Calculated properties

When Nd2GeO5 (space group P21/c, No. 14) is calculated with DFT (r2SCAN) (remark: 4f moments left out), the net magnetization is 0.00 μB/atom. We ran DFT (r2SCAN) on Ti4Ag4C3 (space group R-3m) and found that its net magnetization is 0.00 μB/atom.